At the rev-vdW-DF2 level, the reaction Al(N(CH3)2)2* + ZrBr4* → Al(N(CH3)2)2Br* + ZrBr3* on Al-terminated D023-ZrAl3(110) (remark: this method puts whole depositions too far uphill) shows a ΔrE for separately adsorbed species of 0.32 eV.

At the rev-vdW-DF2 level, the band of the skeletal bend at C bonded to Co, Ir and O (mixed with the Ir-C stretch of C bonded to Co, Ir and O; skeletal bend at Co bonded to six C and three Ir; the highest in wavenumber of 3 such; one mode per cell) at the reacting site after the step CoCp(CO)2 → Co(C5H5)(CO)* + CO* on bare Ir(111) surface (1.0 nm² cell) (remark: not checked against measurements; the product may have lower forms) shows an IR intensity per cell with the field normal to the surface of 8.4 km/mol.

At the PBEsol on rescaled r2SCAN geometries level, a free-standing 0.74 nm diameter [100] nanowire of TaN (Fm-3m) (18 atoms per repeat, as Ta9N9) shows a g(EF), electronic density of states per atom at the Fermi level of 0.226 states/(eV atom).

According to HSE06 on r2SCAN geometries, a Ga atom (bonded to 4 O; 2.76 Å from the defect) at an O vacancy (charge 0; the missing O was bonded to 3 Ga; nearest metals Ga at 1.4 Å, Ga at 1.8 Å, Ga at 2.2 Å, Ga at 2.8 Å and Ga at 3.0 Å) in amorphous Ga2O3 (remark: such values missed their lab check; a learned potential made the glass) has a ⁷¹Ga quadrupole coupling constant (C_Q) of 14.1 MHz.

At the r²SCAN level, B on Ge's site next to P on Ge's site in zinc-blende SiGe (F-43m) (an ordered alloy, charge 0, Cs symmetry, local vibrational mode: the 2nd highest of 10) shows a harmonic vibrational wavenumber of 594 cm-1, a harmonic frequency calculated in the 64-atom host supercell with one k-point of 602 cm-1 and a mode wavenumber in the harmonic approximation (defect B as B-10 rather than B-11) of 618 cm-1.

According to HSE06 on r2SCAN geometries, the metal with the most spin at an O vacancy holding one H (charge 0; with one electron trapped on metals) in amorphous In-Ga mixed oxide with a molar In-to-Ga ratio of 1:1 (remark: not checked against measurements; a learned potential made the glass; this method's Ga and In couplings were 30 to 70% too small in two measured radicals; the isotropic part lacks core polarization; such forms are almost never the stable ones; most sites may ionize in a larger cell) has a site-averaged isotropic hyperfine coupling constant of ⁶⁹Ga over 5 sites where that is Ga of 2442 MHz, a minimum isotropic hyperfine coupling constant of ⁶⁹Ga over 5 sites where that is Ga of 1485 MHz, a highest isotropic hyperfine constant a_iso for ⁶⁹Ga of 5 sites where that is Ga of 3627 MHz and a 1σ scatter of the gallium-69 isotropic hyperfine interaction over 5 sites where that metal is Ga of 862 MHz.

At the harmonic transition-state theory on r2SCAN+rVV10//rev-vdW-DF2 level, Mo((CH3)3CN)2(N(CH3)2)2* dissociating to Mo(CH3C(CH2)(CH3)N)((CH3)3CN)(N(CH3)2)2* + H* on Mo(321) with θ(O) = 7.8 nm⁻² (1.67 nm² cell) (remark: the same calculation in rev-vdW-DF2 missed its lab check on clean surfaces' barriers; the layer rearranges into a higher form than its reference, and a lower one may exist; may be too fast, as any rise to the separated fragments isn't counted) shows a log10 of the reactive sticking coefficient at 300 °C, neglecting site blocking by the layer of 0.0.

According to HSE, an O vacancy near the interface of amorphous Al2O3 on amorphous SiO2 (5.2 Å into the amorphous Al2O3 from interface 1) (remark: one site in one model; a metastable level; includes a wider rearrangement of the stack; this method missed its lab check) has an ε(+1/0) − E_VBM, a-Al2O3 of 3.84 eV.

According to LAK on r2SCAN geometries, a Ga atom (bonded to 4 O; 3.78 Å from the defect) at an O vacancy with one H 2.8 Å away (charge -1; as H on metal; the missing O was bonded to 2 Ga and 1 Zn; the metals nearest to the vacant site are Ga at 1.5 Å, Zn at 1.9 Å, Ga at 2.1 Å, Zn at 3.3 Å and Ga at 3.4 Å) in amorphous Ga-Zn mixed oxide with a molar Ga-to-Zn ratio of 1:1 (remark: such values missed their lab check; a learned potential made the glass; metals trap two of the electrons) has a ⁷¹Ga quadrupole coupling constant (C_Q) of 12.8 MHz.

At the LAK on r2SCAN geometries level, an O atom (neighbours Zn at 1.95 Å (which has 4 O), Zn at 1.98 Å (4 O), Zn at 2.01 Å (4 O), Zn at 2.02 Å (3 O); 3.26 Å from the defect) at an O vacancy (charge 0; the missing O was bonded to 4 Zn; nearest metals Zn at 1.5 Å, Zn at 1.6 Å, Zn at 1.9 Å, Zn at 2.2 Å and Zn at 3.1 Å) in amorphous Ga-Zn mixed oxide with a molar Ga-to-Zn ratio of 1:2 (remark: such values missed their lab check; a learned potential made the glass) shows a ¹⁷O quadrupole coupling constant (C_Q) of 3.23 MHz and an asymmetry ηQ of the quadrupole coupling tensor of 0.86.

According to HSE06 ΔSCF, a Si atom (bonded to 1 F at 1.60 Å, 1 O at 1.62 Å and 2 Si at 2.33 to 2.34 Å; bonded to the added F; 0.5 Å into the Si from the Si/SiO2 interface at the channel's lower face) at a Si dangling bond (backed by two Si and one O) with added F (charge 0; 0.1 Å into the amorphous SiO2 from the Si/SiO2 interface at the channel's lower face) in a stack of HfO2/SiO2 on Si(001) (remark: atoms' shifts narrowly missed their lab check; one small model of the interface; the frozen core made Si's shifts 12% too large in test molecules) has a Si 2p core-level shift relative to the same atom in the defect-free structure of 0.86 eV.

At the ωB97M-V//r2SCAN+rVV10 level, the reaction Br* + H* → HBr(g) (recombinative desorption) at the two atoms of one dimer (C-Br and C-H) on diamond(001)-2×1 with H on all other surface sites (1.01 nm² cell) (remark: r2SCAN+rVV10 missed its lab check on barriers; a higher saddle may lie on the way; a lower path may exist; the products lie above the transition state; the saddle covers only part of the step; the saddle may be that of another motion; the surface rearranged as it relaxed) shows an activation barrier of 3.03 eV and an overall kinetic barrier for reaction and desorption (largest cumulative climb between any state and a later one) of 3.36 eV.